Calculated properties

r²SCAN on HSE06 geometries run on AlN (aluminum nitride), complex of a titanium substitutional on aluminum and a zirconium substitutional on aluminum, charge 0, spin 1, about Cs symmetry, nucleus: Al with 4 N at 1.88 to 1.91 Å, 3.02 Å from the atom with the most spin, mean of 2 alike (remark: the ground state is unsure) finished: quadrupole coupling eQVzz/h of ²⁷Al = -1.91 MHz, net spin on the atom (in its Voronoi cell) = 0.003 electrons
r2SCAN run on S-for-Al substitution at the coincidence-site-lattice interface of IrAl(110) with O-terminated α-quartz SiO2(0001), 1 solute per 1.27 nm², 10:6 surface unit cell match, twist angle 0°, SiO2 strain 1.4% and -0.6% (remark: not checked against measurements; an idealized interface, with no sites tried inside the SiO2; the partner has distorted; the host has moments that may be an artifact; the conductor would break within itself first; the fracture surfaces are metastable; the bare oxygen-rich face may have a lower form) finished: free-surface segregation energy from a substitutional site in bulk IrAl (negative if bound) (solute on the IrAl fracture surface) = -6.20 eV
B2GP-PLYP-D3(BJ)//ωB97X-D3(BJ) run on gas-phase dissociative ionization e⁻ + PtCl2(PMe3) → PtCl(PMe3)⁺ + Cl + 2 e⁻ (remark: not checked against measurements) finished: thermochemical threshold energy at 0 K = 10.96 eV
HSE06 run on MgZnSe2 (magnesium zinc selenide) in P-4m2, molybdenum at an interstitial site, ordered structure, atoms exchanged with the bulk elements (remark: a lower state may be missing; a hybrid suits this metal reservoir poorly; not checked against measurements) finished: formation energy with Fermi level in mid gap = 3.51 eV, most stable charge with Fermi level in mid gap = 2 e, formation energy with Fermi level at valence band top (charge +3) = -0.24 eV, formation energy with Fermi level at valence band top (charge +2) = 0.56 eV, formation energy with Fermi level at valence band top (charge +1) = 2.17 eV, formation energy with Fermi level at valence band top (charge 0) = 4.74 eV
PBEsol run on zinc cluster containing 3 atoms, supported on titanium(0001), lowest in energy among the heaped or upright isomers (remark: the program warned about an electronic state; the slab's magnetism may be an artefact) finished: shortest Zn-Zn distance within the cluster = 2.52 Å, shortest distance to a surface Ti atom = 2.61 Å, net Hirshfeld spin moment on the cluster = 0.0 μB, adhesion energy against the free cluster frozen in this shape (positive if bound) = 4.04 eV
LAK on r²SCAN geometries run on amorphous Ga-Zn oxide (Ga:Zn = 2:1), Ga atom (bonded to 4 O; 2.94 Å from the defect) at an O vacancy (charge 0; the missing O was bonded to 2 Ga and 1 Zn; nearest metals Ga at 1.5 Å, Ga at 1.5 Å, Zn at 2.3 Å, Ga at 2.9 Å and Ga at 3.3 Å) (remark: such values missed their lab check; a learned potential made the glass; the sign means little, as η is near 1) finished: quadrupole coupling C_Q of ⁷¹Ga = -17.6 MHz
PBEsol run on clean (0001) surface of ruthenium, band of the in-plane vibration of H bonded to three Ru (the higher in wavenumber of 2 such; one mode per cell) at the reacting site before the step NMe2* + H* → HNMe2 (earlier: HNMe2 dissociates at a bond to H), slab model with a cell area of 1.0 nm² (remark: not checked against measurements) finished: infrared intensity (per cell, field normal to the surface) = 0.2 km/mol
TASK on r²SCAN+rVV10 geometries run on tetragonal PbTiO3(001) thin film (space group P4mm) with platinum (001) top and bottom electrodes shorted together, 17 cation layers with PbO termination, fcc Pt coherently strained to the film in-plane, ideal abrupt interfaces, single domain, full Ba substitution of the outermost cation plane at the top interface, polarization directed toward the bottom interface (remark: the same calculation in HSE06 missed its lab check) finished: electron barrier (interface that the polarization points away from) = 1.88 eV, electron barrier (interface that the polarization points toward) = 1.14 eV, hole barrier (interface that the polarization points away from) = 0.66 eV, hole barrier (interface that the polarization points toward) = 1.40 eV
r²SCAN+rVV10 run on free-standing β-Ga2O3 (010) slab (C2/m phase) with 10 cation layers, indexing cell 12.2 Å × 3.0 Å × 5.8 Å, NH3 uptake of 3 per 69 Å² per side (remark: not checked against measurements) finished: mean cation Bader charge in cation layer 1 (counted from the surface, mean of both faces) = 1.87 e, mean cation Bader charge in cation layer 2 (counted from the surface, mean of both faces) = 1.93 e, mean cation Bader charge in cation layer 3 (counted from the surface, mean of both faces) = 1.96 e, mean cation Bader charge in cation layer 4 (counted from the surface, mean of both faces) = 1.96 e, mean cation Bader charge in cation layer 5 (counted from the surface, mean of both faces) = 1.96 e
PBEsol on r²SCAN geometries run on Ta2N (tantalum nitride) in P-31m, magnesium impurity atoms dissolved, chemical potentials bounded by the elemental phases or spontaneous vacancy formation, competing compounds not considered (remark: the same calculation in r2SCAN missed its lab check) finished: equilibrium activation energy of diffusion by Ta vacancies, from its most stable site (Ta-rich) = 6.58 eV, equilibrium activation energy of diffusion by Ta vacancies, from its most stable site (N-rich) = 5.00 eV
r²SCAN+rVV10 run on a free-standing (011) film of 8 cation layers cut from polar orthorhombic (Pca21) Hf0.5Zr0.5O2, polar axis c, Hf and Zr in alternate planes, with 3 HF taken up on each face per 37 Å² cell (remark: not checked against measurements; includes the effect of the field from its faces' net charge; the bare film is only metastable) finished: energy change from the bare film (per HF taken up, negative if favorable) = -2.115 eV
PBEsol ΔSCF on r²SCAN+rVV10 geometries run on clean (110) surface of tantalum, C atom (in CO; bonded to O, and to 4 Ta of the surface) of reacted W(CO)6 (split into C5O5W (on Ta) and CO (on Ta)), adsorbed at a surface density of 0.81 × 10¹⁴ per cm² (remark: its lab check passed, but had no case like this; other products may be lower) finished: core-level C 1s binding energy (from the Fermi level, calibrated to one measured line) = 284.39 eV
PBEsol run on H diffusion along the Σ7(321)[-111] STGB in fcc Ir (remark: the same calculation in r2SCAN missed its lab check) finished: migration barrier of the interstitial H (along [-111]) = 0.25 eV, migration barrier of the interstitial H (along [1-45]) = 0.43 eV
LAK on r²SCAN+rVV10 geometries run on 2H-MoS2 (P63/mmc) doped on the S site to Cl/(Cl + S) = 6.25% (2.3×10²¹ cm⁻³), no SOC, bulk layered, periodic neutral dopants at the undoped r2SCAN+rVV10 lattice constants, 3m site (remark: not checked against measurements; another form is close in energy, and other methods may prefer it; its carriers are neither clearly free nor bound) finished: shift of the valence band edge on doping (aligned at the host's cores) = -0.063 eV, spectral weight kept by the valence band edge = 97 %, share of the valence band edge on Cl = 0.5 %, spin splitting of the valence band edge (minority minus majority) = 0.084 eV
r²SCAN+rVV10 run on ZrO2 in the tetragonal P42/nmc phase with 6.25% tin substitution on the cation sublattice, 0% biaxial strain relative to the polar phase's (111) plane, lowest-energy orientation for this phase, one Zr30Sn2O64 SQS cell finished: mean Bader charge of Sn = 2.58 e, mean Bader charge of Zr = 2.70 e, mean Bader charge of O = -1.34 e
PBE0-D4//rev-vdW-DF2 run on gaseous AlC9H23N2O in the saturated vapor over solid Al2(C7H17N2O)2(Me)4 (C7H17N2O has SMILES CN(C)CC([O-])CN(C)C), molecular crystal, sp. gr. P-1, primitive cell with 1 formula unit, packing borrowed from the In analogue (hypothetical), fully ordered model of a disordered crystal (remark: the same calculation in rev-vdW-DF2 missed its lab check on differences between like compounds; melting and decomposition are ignored; this method overstates metal-organics' vapor pressures, on average over tenfold) finished: mole fraction (at the temperature where the vapor pressure is 1 Torr) = 0.00033
rev-vdW-DF2 run on gaseous Fe(C11H11ClSi) (C11H11ClSi has SMILES C[Si](Cl)(c1ccc[cH-]1)c1ccc[cH-]1), from the crystal with space group Cc, 2 formula units per primitive cell finished: dipole moment = 2.48 D, lowest harmonic wavenumber = 75 cm-1, mean Fe-C bond length = 2.035 Å
DD-PBE0 on HSE06 geometries run on GaN (gallium nitride), complex of a calcium substitutional on gallium and a nitrogen monovacancy, charge +1, spin 1/2, about Cs symmetry, nucleus: Ga with 3 N at 1.88 to 1.89 Å, 3.61 Å from the atom with the most spin finished: quadrupole coupling eQVzz/h of ⁶⁹Ga = 89.8 MHz, net spin on the atom (in its Voronoi cell) = 0.123 electrons
PBEsol ΔSCF on r²SCAN+rVV10 geometries run on OH-terminated anatase TiO2(001) (4.7 terminal OH nm⁻²), surface O atom (bonded to 2 Ti, and to Zr of the adsorbate; 1.3 Å below the adsorbate-free surface's top heavy atom; one of 2 alike) beside the adsorbed product of the step O-H* + Zr(NMe2)4 → O-Zr(NMe2)3* + HNMe2, adsorbed at a surface density of 0.78 × 10¹⁴ per cm² (remark: its lab check passed, but had no case like this; the real surface's full reconstruction is left out; the product may have lower forms) finished: core-level O 1s binding energy (from the vacuum level of the adsorbate-free surface, calibrated to one measured line) = 535.53 eV, core-level O 1s binding-energy shift (relative to the substrate's own line) = -0.16 eV
r²SCAN with HSE06 band edges run on B-Ta2O5, cobalt substitutional on tantalum, under the most favourable growth conditions for the dopant, Δμ_Co = -1.77 eV and Δμ_Ta = -8.07 eV relative to the elemental phases (remark: not checked against measurements) finished: formation energy with Fermi level at valence band top (charge +6) = -1.11 eV, formation energy with Fermi level at valence band top (charge +4) = 0.24 eV, formation energy with Fermi level at valence band top (charge +3) = 0.39 eV, formation energy with Fermi level at valence band top (charge +2) = 1.42 eV, formation energy with Fermi level at valence band top (charge +1) = 2.45 eV, formation energy with Fermi level at valence band top (charge 0) = 3.46 eV
HSE06 run on HfSiO4 in I41/amd, complex of a lanthanum substitutional on hafnium and an oxygen monovacancy, charge 0, spin 1/2, about Cs symmetry, nucleus: O with 1 Si at 1.61 Å, 1 Hf at 2.16 Å and 1 La at 2.31 Å, 5.65 Å from the atom with the most spin (remark: this charge is never the stable one) finished: net p spin on the atom (in its PAW sphere) = 0.004 electrons
rev-vdW-DF2 run on atomic I adsorbed on Ni/Si-terminated NiSi(111) precovered with 1.9 Me-amd per nm², 1.54 nm² cell, Me-amd: N,N'-dimethylacetamidinate (remark: the layer rearranges into a higher form than its reference, and a lower one may exist; the search may have missed a lower arrangement of the layer) finished: net Bader charge on the adsorbate = -0.51 e, work function change on adsorption = 0.20 eV, highest harmonic wavenumber of the adsorbate = 116 cm-1
RPBE ΔSCF on r²SCAN+rVV10 geometries run on bare TiN (100) substrate, N atom (in C6H14N; bonded to 2 C, and to Ti of the surface) of the adsorbed product of the step SiH3* → SiH2* + H* (earlier: SiH3(NiPr2) dissociates at its bond to NiPr2), adsorbed at a surface density of 0.86 × 10¹⁴ per cm² (remark: not checked against measurements; the product may have lower forms) finished: core-level N 1s binding-energy shift (relative to N bonded to 2 C and Si in gaseous SiH3(NiPr2), after adding the adsorbate-free surface's work function) = -3.37 eV
HSE06 run on N substituting for O near the a-Al2O3/a-InGaZnO4 interface, 1.8 Å into the amorphous InGaZnO4 from interface 2, at a site bonded to 2 In + 2 Zn, Fermi level at the VBM of amorphous InGaZnO4, against N2 molecules and O2 molecules (remark: one site in one model; includes a wider rearrangement of the stack; not converged with the cell's size; an unsure charge correction; not checked against measurements) finished: formation energy (charge +5) = -6.06 eV, formation energy (charge +4) = -4.16 eV, formation energy (charge +3) = -1.46 eV